Formula; Space group; Functional; ε(0); experiment
rhombohedral magnesium sulfide MgS; R3m, No. 160; r2SCAN meta-GGA; 6.3; MgS (rock salt, Fm-3m): static permittivity 11
orthorhombic bismuth tungsten oxide Bi₂W₂O₉; Pbcn, No. 60; r2SCAN meta-GGA; 40.4; -
trigonal barium cobalt ruthenium oxide BaCoRuO₆; P312, No. 149; r2SCAN+U and HSE06; 14.5; -
monoclinic zinc titanium fluoride Zn₂TiF₈; C2/m, No. 12; r2SCAN meta-GGA; 10.9; -
tetragonal strontium aluminum telluride SrAl₂Te₄; P4/nbm, No. 125; r2SCAN and r2SCAN+rVV10; 10.2; -
monoclinic Cu₃Ga₂(SeO₃)₆; P2₁/c, No. 14; r2SCAN and HSE06; 8.4; -
orthorhombic potassium sodium carbide KNaC₂; Pnma, No. 62; r2SCAN meta-GGA; 6.6; -
rhombohedral Bi₂TeSe₂; R3m, No. 160; r2SCAN and r2SCAN+rVV10; 61.1; -